Computed values

- Zr<sub>2</sub>PtNiSi<sub>4</sub> in Cmc2<sub>1</sub>: r²SCAN longest Si bond length in the first coordination shell 3.026 Å
- Pd<sub>4</sub>PtNi<sub>5</sub> in C2/m, on the lattice of Fe4PtNi5: PBEsol density of states within about 0.2 eV of the Fermi energy 1.474 states/eV per atom, spin polarisation near the Fermi level -56.93 %, largest on-site spin moment 0.676 μB
- PtS in F-43m: M06-SX theoretical energy band gap 0.00 eV [experiment: PtS (P42/mmc): optical gap 0.8 eV (300 K, direct)]
- C<sub>17</sub>H<sub>15</sub>NO<sub>4</sub> in P1, +2% biaxial strain in the (001) plane, other dimensions held: r2SCAN+D3(BJ) theoretical minimum direct energy gap 2.698 eV
- TaCo2 in Fd-3m: LDA density of states within about 0.2 eV of the Fermi energy 1.500 states/eV per atom, spin polarisation near the Fermi level -7.35 %, largest on-site spin moment 0.183 μB
- Na<sub>3</sub>Nb<sub>2</sub>S<sub>11</sub> in C2/c: PBEsol bulk modulus B 13 GPa
- TaCo<sub>3</sub> in P6<sub>3</sub>/mmc: SevenNet-0 (machine-learned potential) formation energy from the elements -0.26 eV per atom
- Zr<sub>5</sub>Al<sub>4</sub> in P6<sub>3</sub>/mcm: PBEsol theoretical energy band gap 0.00 eV